Calculated properties

We ran r²SCAN ΔSCF on r²SCAN+rVV10 geometries on an O atom (in HO2; bonded to O, and to C of the surface) of reacted O2 (turned into HO2 (with H from the slab, on C)) on (101)-oriented α-cristobalite SiO2 with 4.9 × 10¹⁴ surface OCH3 groups/cm² (adsorption density 0.61 nm⁻²) (remark: not checked against measurements; other products may be lower; less sure, as electrons probably drifted into a level that the hole pulls down) and found that its ΔBE(O 1s) vs. gas-phase H2O (reference O bonded to 2 H) is -1.14 eV and its screening contribution to the O 1s binding energy shift with respect to O bound to 2 H atoms in gaseous H2O is -2.51 eV.

We ran PBEsol ΔSCF on HSE06 geometries on an O atom (bonded to 1 H at 0.98 Å and 2 Al at 1.84 to 1.90 Å; bonded to the added H; 1.7 Å into the amorphous Al2O3 from the interface) at W on In's site with added H (charge +3; spin moment 1 μB; at the interface) in a stack of bixbyite-In2O3(001)/a-Al2O3 heterostructure (remark: atoms' shifts narrowly missed their lab check; one small model of the interface; the mean of any spin-split line; includes a wider rearrangement of the stack) and found that its ΔEB(O 1s) relative to the same atom in the defect-free system is 2.73 eV.

We ran HSE06 ΔSCF on an O atom (bonded to 2 Al at 1.74 to 1.78 Å with an angle of 121°; 2.4 Å from the defect's centre; 0.4 Å into the amorphous In3GaZn2O8 from the interface) at C on O's site with added H (charge +5; 0.7 Å into the amorphous In3GaZn2O8 from the interface) in a stack of amorphous Al2O3 on amorphous In3GaZn2O8 (remark: atoms' shifts narrowly missed their lab check; one small model of the interface; includes a wider rearrangement of the stack; an unsure alignment; atoms move off their sites) and found that its ΔEB(O 1s) relative to the same atom in the defect-free system is -0.79 eV.

When an O atom (of a hydroxyl; neighbours In at 2.18 Å (which has 6 O), In at 2.25 Å (6 O); H at 0.967 Å; 0.97 Å from the defect) at interstitial H (charge +1; as a hydroxyl; nearest metals In at 2.7 Å, In at 2.8 Å, In at 3.0 Å, Ga at 3.2 Å and Ga at 3.3 Å) in a-InGaZnO4 (low density, 5.53 g/cc) is calculated with r²SCAN ΔSCF (remark: a learned potential made the glass; includes a lasting rearrangement of the glass; without the cell's charged background, about 0.2 eV higher per unit of positive charge), the O 1s core-level binding energy shift relative to the O average in the defect-free film is 0.89 eV.

We ran r²SCAN ΔSCF on HSE06 geometries on an O atom (bonded to 3 Hf at 2.00 to 2.22 Å; 4.5 Å into the amorphous HfO2 from the SiO2/HfO2 interface nearest the channel's upper face) in a stack of HfO2/SiO2 on Si0.5Ge0.5(001) strained to Si (remark: atoms' shifts narrowly missed their lab check; one small model of the interface; the alloy is an ordered stand-in; a final state kept from drawing electrons into an empty level; includes this model's interface dipole) and found that its O 1s binding energy minus its mean inside the amorphous SiO2 on the top side of the channel is -1.09 eV.

We ran LAK ΔSCF on r²SCAN geometries on an O atom (neighbours Ga at 1.85 Å (which has 4 O), Ga at 1.90 Å (5 O), In at 2.12 Å (6 O); 3.77 Å from the defect) at an O vacancy (charge +2; the missing O was bonded to 2 Ga and 1 Zn; nearest metals Zn at 2.0 Å, Ga at 2.4 Å, Ga at 3.0 Å, Zn at 3.5 Å and In at 3.6 Å) in amorphous multicomponent oxide with In, Ga and Zn cations in a mole ratio of 1:4:1 (remark: not checked against measurements; a learned potential made the glass; without the cell's charged background, about 0.2 eV higher per unit of positive charge) and found that its O 1s core-level binding energy shift relative to the O average in the defect-free film is -0.48 eV.

We ran PBEsol ΔSCF on r²SCAN+rVV10 geometries on an O atom (in C12H10Co2O6; bonded to C; 4.1 Å above the adsorbate-free surface's top heavy atom) of reacted dicobalt hexacarbonyl tert-butylacetylene (rearranged) on bare AlN(10-10) (coverage 0.59 per nm²) (remark: not checked against measurements; other products may be lower; less sure, as electrons probably drifted into a level that the hole pulls down) and found that its core-level O 1s binding-energy shift (relative to O bonded to C in gaseous CCTBA) is -0.75 eV.

We ran HSE06 ΔSCF on r²SCAN geometries on an O atom (neighbours Ga at 1.95 Å (which has 5 O), In at 2.10 Å (5 O), Zn at 2.13 Å (4 O), Zn at 2.13 Å (4 O); 3.1 Å from the defect) at an O vacancy holding one H (charge +1; as H on metal; the missing O was bonded to 3 In and 1 Zn; nearest metals In at 2.2 Å, In at 2.5 Å, Zn at 2.5 Å, In at 2.5 Å and In at 3.0 Å) in amorphous multicomponent oxide with In, Ga and Zn cations in a mole ratio of 1:3:6 (remark: not checked against measurements; a learned potential made the glass; without the cell's charged background, about 0.2 eV higher per unit of positive charge) and found that its O 1s core-level binding energy shift relative to the O average in the defect-free film is 0.29 eV.

We ran LAK ΔSCF on r²SCAN geometries on an O atom (of a hydroxyl; neighbours Zn at 2.04 Å (which has 4 O), Zn at 2.13 Å (4 O), Zn at 2.17 Å (5 O); H at 0.975 Å; 0.97 Å from the defect) at interstitial H (charge +1; as a hydroxyl; nearest metals Zn at 2.4 Å, Zn at 2.4 Å, Zn at 2.5 Å, Zn at 2.8 Å and Zn at 2.8 Å) in amorphous InZnO_x (In/Zn = 1/5) (remark: a learned potential made the glass; without the cell's charged background, about 0.2 eV higher per unit of positive charge) and found that its O 1s core-level binding energy shift relative to the O average in the defect-free film is 1.80 eV.

We ran HSE06 ΔSCF on an O atom (bonded to 2 Al at 1.85 to 2.04 Å and 1 Hf at 2.19 Å; 2.3 Å from the defect's centre; 1.2 Å into the amorphous Al2O3 from the interface) at an O vacancy (charge +2; 0.5 Å into the amorphous Al2O3 from the interface) in a stack of amorphous Al2O3 capped with amorphous HfO2 (remark: atoms' shifts narrowly missed their lab check; one small model of the interface; includes a wider rearrangement of the stack) and found that its O 1s CLS vs. mean BE inside defect-free a-Al2O3 is 1.07 eV.

We ran PBEsol ΔSCF on r²SCAN+rVV10 geometries on an O atom (bonded to O, and to Si of the surface; one of 2 alike) of intact adsorbed O3 on pristine β-Si3N4(10-10) (adsorption density 0.76 nm⁻²) (remark: not checked against measurements; a bond of the surface opens; less sure, as electrons probably drifted into a level that the hole pulls down) and found that its O 1s binding energy shift relative to O bonded to O in gas-phase O3 is -3.41 eV.

We ran HSE06 ΔSCF on r²SCAN geometries on an O atom (of a hydroxyl; neighbours In at 2.10 Å (which has 5 O), In at 2.20 Å (6 O); H at 1.008 Å; 1.01 Å from the defect) at interstitial H (charge +1; as a hydroxyl; nearest metals Zn at 2.5 Å, In at 2.6 Å, In at 2.7 Å, Zn at 2.9 Å and In at 3.1 Å) in amorphous multicomponent oxide with In, Ga and Zn cations in a mole ratio of 2:1:2 (remark: a learned potential made the glass; without the cell's charged background, about 0.2 eV higher per unit of positive charge) and found that its O 1s core-level binding energy shift relative to the O average in the defect-free film is 1.00 eV.